DFT results

monoclinic HfO2(001) (aminated, bridging NH2: 3.8 nm⁻², bridging OH: 3.8 nm⁻²), reaction C6H6N* + H* → aniline at a full inhibitor layer of aniline (bound by aniline + NH2* → C6H6N* + NH3; 3.8 per nm²), surface cell area 1.06 nm² by transition-state theory on optB88-vdW//r2SCAN+rVV10 (remark: r2SCAN+rVV10 missed its lab check on layers' densities and losses; the slab has a lower form) → forward Arrhenius activation energy at 250 °C 0.65 eV, log10 of the forward rate constant in s⁻¹ at 250 °C 7.1, log10 of the rate constant of the reverse reaction in s⁻¹ at 250 °C 5.8, kB T² d ln k_des/dT for the gaseous product at 250 °C 1.65 eV, 250 °C desorption rate constant of the gaseous product, as log10(k/s⁻¹) 2.1
Cu(100) (clean surface), reaction Hf(NMe2)4 → Hf(NMe2)3* + NMe2* (Hf(NMe2)4 = tetrakis(dimethylamido)hafnium) at a full inhibitor layer of aniline (bound by aniline → C6H6N* + ½ H2; 3.9 per nm²), less one molecule per cell,, 1.01 nm² periodic slab, gas held at 10 Pa by transition-state theory on optB88-vdW//r2SCAN+rVV10 (remark: not checked against measurements; the product can fall back, so it assumes a further step that takes 1 s; with estimated vibrations) → log10(r_net / s⁻¹) per site at 150 °C, competing reactions neglected -14.1, log10(r_net / s⁻¹) per site at 250 °C, competing reactions neglected -14.9, log10(r_net / s⁻¹) per site at 350 °C, competing reactions neglected -15.4
SiO2(101) (α-cristobalite, NH2 coverage 4.9 nm⁻²), reaction Ru(tmm)(CO)3 → Ru(tmm)(CO)2* + CO (Ru(tmm)(CO)3 = tricarbonyl(trimethylenemethane)ruthenium), 1.63 nm² periodic slab, gas held at 10 Pa by transition-state theory on HSE06-D3(BJ)//r2SCAN+rVV10 (remark: r2SCAN+rVV10 missed its lab check on sticking probabilities; a lower path may exist; the slab has a lower form; the surface is metastable, as it has a lower form) → log10(r_net / s⁻¹) per site at 150 °C, competing reactions neglected -13.0, log10(r_net / s⁻¹) per site at 250 °C, competing reactions neglected -10.5, log10(r_net / s⁻¹) per site at 350 °C, competing reactions neglected -8.8, log10(r_net / s⁻¹) per site at 450 °C, competing reactions neglected -7.5
W(110) (clean surface), MoCl5 adsorbed on a full inhibitor layer of phenol (bound by phenol → C6H5O* + ½ H2; 2.7 per nm²), surface cell area 1.48 nm² by r2SCAN+rVV10 → minimum Cl(molecule)–W(surface) distance 2.66 Å, height of the precursor's Mo relative to the undisturbed layer's topmost non-H atom 0.2 Å, net Bader charge of the adsorbed molecule -1.08 e
clean TiN(100), reaction Ru(EtCp)(NC4H4) → C11H12NRu* + H* (by C-H scission, on the surface's metal atoms; Ru(EtCp)(NC4H4) = (ethylcyclopentadienyl)(pyrrolyl)ruthenium) at a full inhibitor layer of bis(dimethylamino)dimethylsilane (bound by SiMe2(NMe2)2 → SiC4H12N* + C2H6N*; 1.1 per nm²), less one molecule per cell,, 1.78 nm² periodic slab, gas held at 10 Pa by transition-state theory on optB88-vdW//r2SCAN+rVV10 (remark: not checked against measurements; with estimated vibrations) → Arrhenius Ea of the reaction from the adsorbed state at 250 °C 1.84 eV, log10 of the first-order rate constant for reaction of the adsorbed species, in s⁻¹, at 250 °C -4.7, log10 of the reaction probability per surface collision at 250 °C 0.0
Co(0001) (clean surface), reaction [C6H5N]H* + CoCp(CO)2 → [C6H5N]Co(CO)2* + CpH (CoCp(CO)2 = dicarbonyl(cyclopentadienyl)cobalt) at a full inhibitor layer of aniline (bound by aniline → C6H6N* + ½ H2; 2.0 per nm²), surface cell area 1.47 nm² by r2SCAN+rVV10 → Bader charge on the reacting N atom in the transition state -1.22 e, Bader charge on the reacting H atom in the transition state 0.34 e, Bader charge on the reacting Co atom in the transition state 0.68 e, Bader charge on the reacting C atom in the transition state -0.17 e
Ru(0001) (clean surface), reaction C5H9O2* + H2 → tBuCOOH + H* at a full inhibitor layer of pivalic acid (bound by tBuCOOH → C5H9O2* + ½ H2; 3.8 per nm²), 1.57 nm² periodic slab, gas held at 10 Pa by transition-state theory on r2SCAN+rVV10 (remark: this method missed its lab check on layers' densities and losses; a bond of the adsorbed molecule is much longer than in the gas; the loss may only thin the layer) → log10(r_net / s⁻¹) per site at 150 °C, competing reactions neglected -2.2, log10(r_net / s⁻¹) per site at 250 °C, competing reactions neglected -0.1, log10(r_net / s⁻¹) per site at 350 °C, competing reactions neglected 1.3, log10(r_net / s⁻¹) per site at 450 °C, competing reactions neglected 2.0
hydroxylated monoclinic ZrO2(-111), with 4.5 bridging OH per nm², reaction O-H* + MoCl5 → O-MoCl4* + HCl at a full inhibitor layer of butanal (bound by butanal + H* → C4H9O*; 3.0 per nm²), less one molecule per cell,, 1.33 nm² cell, gas at 10 Pa by transition-state theory on optB88-vdW//r2SCAN+rVV10 (remark: not checked against measurements; with estimated vibrations) → log10 of the first-order rate constant for reaction of the adsorbed species, in s⁻¹, at 400 °C 8.6